Calculations on L12 TaRh3 (-1.2% axial strain in the [001] direction) with r2SCAN (remark: without LO-TO splitting) yield a top zone-centre optical mode of 233 cm⁻¹.
Calculations on HfZrGe2O8 in Cmmm with PET-MAD-S 1.6 (machine-learned potential) (remark: without LO-TO splitting) yield a top zone-centre optical mode of 820 cm⁻¹.